Simulation summary

## HfAu4Ga, (100) slab, t_film ≈ 7 Å, surface ∥ parent {110}_tet, Ag replacing the outermost Au
r2SCAN results
computed energy gap: 0.00 eV

## zinc tantalate [No. 12]
LDA results
computed energy gap: 3.73 eV
experimental value: ZnTa2O6 (Pbcn): band gap 4.36 eV